Calculated properties

1. (0001) facet of hexagonal La2O3 bearing 10.0 hydroxyl (OH) groups per square nanometer, reaction [C4H9S]* + Ru(tmm)(CO)3 → [C4H9S]Ru(tmm)(CO)2* + CO (Ru(tmm)(CO)3 = tricarbonyl(trimethylenemethane)ruthenium) at a full inhibitor layer of butanethiol (bound by BuSH + OH* → C4H9S* + H2O; 5.8 per nm²), in-plane cell area 1.20 nm²: rev-vdW-DF2//r2SCAN+rVV10 (remark: not checked against measurements; from a constrained structure, not a true saddle; the slab has a lower form; the surface has many forms, and lower ones may exist) ETS relative to the separated reactants 6.12 eV, ΔE‡ (from the adsorbed state) 6.39 eV
2. a-MoO3 surface (4.1 OH nm⁻²) representing the native oxide of molybdenum, reaction [C2H3O2]* + MoO2Cl2 → Cl* + [C2H3O2]MoO2Cl* at a full inhibitor layer of acetic acid (bound by AcOH + OH* → C2H3O2* + H2O; 4.1 per nm²), less one molecule per cell,, in-plane cell area 1.46 nm²: optB88-vdW//r2SCAN+rVV10 (remark: not checked against measurements; a structure isn't fully relaxed; from a constrained structure, not a true saddle; one patch of a glass that a learned potential made; the reference layer relaxed to a lower form) ETS relative to the separated reactants -0.15 eV, ΔE‡ (from the adsorbed state) 0.53 eV
3. bare Ru(0001), reaction Ru(acac)2(CO)2 → Ru(acac)2(CO)* + CO* (Ru(acac)2(CO)2 = bis(acetylacetonato)dicarbonylruthenium) at a full inhibitor layer of butanethiol (bound by BuSH → C4H9S* + ½ H2; 5.7 per nm²), 1.57 nm² cell: optB88-vdW//r2SCAN+rVV10 (remark: not checked against measurements; a surface atom is drawn up, over an unknown barrier; from a constrained structure, not a true saddle) ETS relative to the separated reactants 4.83 eV, ΔE‡ (from the adsorbed state) 5.64 eV, change in transition-state energy due to the inhibitor (inhibited − uninhibited, most favorable site on each) 7.70 eV
4. amorphous HfO2 surface bearing 6.7 OH groups per nm², reaction Hf(NMe2)4 → HfC8H24N4(H)* (in which the surface's O-H bond parts, with what it took from the surface in brackets; Hf(NMe2)4 = tetrakis(dimethylamido)hafnium) at a full inhibitor layer of butyltrihydroxysilane (bound by Si(nBu)(OH)3 + OH* → SiC4H11O3* + H2O; 4.2 per nm²), less one molecule per cell,, in-plane cell area 1.19 nm²: rev-vdW-DF2//r2SCAN+rVV10 (remark: not checked against measurements; from a constrained structure, not a true saddle; one patch of a glass that a learned potential made; the reference layer relaxed to a lower form) ETS relative to the separated reactants -0.47 eV, ΔE‡ (from the adsorbed state) 0.41 eV